With LDA on r²SCAN geometries, we obtain for the three-layer twin on (111) in CdTe (cadmium telluride) in F-43m, No. 216 (for the two interfaces together) a fault-induced potential step ΔV (electron potential energy), crossing towards the cation face of 0.004 eV.
With HSE06 on r²SCAN geometries, we obtain for the intrinsic I_2 fault on the (0001) plane in InP (indium phosphide) in P6_3mc, No. 186 a fault-induced potential step ΔV (electron potential energy), crossing towards the cation face of -0.038 eV.
With HSE06 on r²SCAN geometries, we obtain for the (111) CTB in GaAs (gallium arsenide) in F-43m, No. 216 (twin related by rotation about the plane normal, not by reflection) a fault-induced potential step ΔV (electron potential energy), crossing towards the cation face of 0.001 eV.
Calculations on the four-layer ABC-stacked (cubic) inclusion on (0001) in AlN (aluminum nitride) in P6_3mc, No. 186 (for the two interfaces together) with LDA on r²SCAN geometries yield a fault-induced potential step ΔV (electron potential energy), crossing towards the cation face of -1.112 eV.
With LDA on r²SCAN geometries, we obtain for the I2 stacking fault on (0001) in ZnO in P63mc (under 3% compressive strain along the plane's normal, counting the work against that constant stress) a fault-induced potential step ΔV (electron potential energy), crossing towards the cation face of -0.210 eV.
Calculations on the intrinsic stacking fault (ISF) on (111) in InAs (indium arsenide) in F-43m, No. 216 (3% compressive strain normal to the plane, including the work done against the constant normal stress) with HSE06 on r²SCAN geometries (remark: the cell has little or no gap) yield a fault-induced potential step ΔV (electron potential energy), crossing towards the cation face of 0.036 eV.
With PBEsol on r²SCAN geometries, we obtain for the (111) CTB in BAs in F-43m, No. 216 (rotation-type twin, compressed by 3% perpendicular to the fault plane, constant-stress enthalpy including the work term) a fault-induced potential step ΔV (electron potential energy), crossing towards the cation face of -0.040 eV.
With HSE06 on r²SCAN geometries, we obtain for the T2 (I3) stacking fault on (0001) in GaP (gallium phosphide) in P6_3mc, No. 186 a fault-induced potential step ΔV (electron potential energy), crossing towards the cation face of -0.001 eV.
Calculations on the intrinsic stacking fault (ISF) on (111) in GaSb (gallium antimonide) in F-43m, No. 216 (3% compressive strain normal to the plane, including the work done against the constant normal stress) with HSE06 on r²SCAN geometries yield a fault-induced potential step ΔV (electron potential energy), crossing towards the cation face of -0.018 eV.
Calculations on the T2 (I3) stacking fault on (0001) in InN (indium nitride) in P6_3mc, No. 186 with HSE06 on r²SCAN geometries yield a fault-induced potential step ΔV (electron potential energy), crossing towards the cation face of -0.229 eV.
With HSE06 on r²SCAN geometries, we obtain for the (111) CTB in SiC in F-43m, No. 216 (rotation-type twin, compressed by 3% perpendicular to the fault plane, constant-stress enthalpy including the work term) a fault-induced potential step ΔV (electron potential energy), crossing towards the cation face of 0.177 eV.
Calculations on the intrinsic stacking fault on (111) in ZnTe in F-43m with HSE06 on r²SCAN geometries yield a fault-induced potential step ΔV (electron potential energy), crossing towards the cation face of -0.014 eV.
With LDA on r²SCAN geometries, we obtain for the embedded four-layer slab with hexagonal stacking on (111) in AlSb (aluminum antimonide) in F-43m, No. 216 (for the two interfaces together) a fault-induced potential step ΔV (electron potential energy), crossing towards the cation face of 0.014 eV.